Computed values

| Compound | Space group | Theory | Theoretical Eg (direct) [eV] |
|---|---|---|---|
| Cr2Am(P2O7)2 | P-1 | HSE | 1.81 |